First-principles data

When Be2SeTe [I-42d] is calculated with DFT (r2SCAN), the lowest optical phonon frequency at Γ (imaginary shown as negative) is 117.1 1/cm, the direction-averaged optical dielectric constant is 6.320, the n_avg (long-wavelength limit, mean over directions) is 2.514 and the birefringence (n_e − n_o) is 0.004. We ran BEEF-vdW on RbSrMgIn [F-43m] (on the lattice of BaSrMgIn) and found that its calculated band gap E_g is 0.0 eV. When VCoSi [P-62m] is calculated with DFT-PBEsol, the transverse sound velocity v_t of the polycrystalline aggregate is 4.120 km s⁻¹ and the elastic-constant Debye temperature T_D is 602.9 K. When InAu2Sb [R-3m] is calculated with PET-OMAD-S (machine-learned potential), the ΔH_f is 0.0 eV per atom. We ran hybrid DFT (HSE06) on In3B4P4As3 [R3m] and found that its density of electronic states g(E) within roughly 0.4 eV on either side of the Fermi level is 0.208 states/eV per atom. We ran DFT (r2SCAN) on SrAu2GeSn [Imm2] and found that its density of electronic states g(E) within roughly 0.2 eV on either side of the Fermi level is 0.279 states/eV per atom. We ran hybrid DFT (HSE06) on YAlO3 [Pnma] (at 6 GPa) and found that its calculated lowest direct bandgap is 7.417 eV. We ran r2SCAN+SOC on GeSc4STe6 [P-3m1] (remark: doubtful: it includes the strain energy of another functional's geometry) and found that its ΔH_f is -1.2 eV per atom. When SnGeSi4 [P3m1] (+0.8% uniaxial strain along [0001]) is calculated with SCAN, the density of electronic states g(E) within roughly 0.4 eV on either side of the Fermi level is 0.076 states/eV per atom. When TaZrC [P31m] is calculated with DFT-PBEsol (remark: without LO-TO splitting), the highest-frequency Γ mode without LO–TO splitting is 629 1/cm. When Te2Se [P6_3mc] (+3% uniaxial strain along [1-100], other dimensions held) is calculated with GW (G0W0 from r2SCAN), the calculated band gap E_g is 0.5 eV. When InPO4 [F-43m] is calculated with vdW-DF2 (remark: doubtful), the hole effective mass (harmonic mean over directions) is 3.244 m₀.